Simulation summary

Within PET-OMat-S (machine-learned potential), InAl4P2N3 (R3m) is found to have a compression modulus of 111 GPa.
the calcium magnesium carbide CaMg3C6 (Pm) was studied in DFT (r2SCAN), where its mass density equals 2.256 g/cm³, its mean nearest-neighbour (NN) spacing equals 1.690 Å, its unit-cell parameter a equals 5.412 Å, its b-axis length equals 3.842 Å, its cell parameter along the c axis equals 6.555 Å and its conventional unit-cell parameter β equals 92.14 deg.
Within PET-OMat-S (machine-learned potential), intermetallic Ru2NiGa (P4/mmm) is found to have a compression modulus of 223 GPa.
Within vdW-DF3-opt1, ordered In0.5Ga0.5Se0.5Te0.5 (P3m1) ((0001) biaxial strain, ε = -1.5%) is found to have an E_strain of 3.570 meV/atom and a direction-averaged in-plane stress σ_ip (positive for tension) of -1.175 GPa.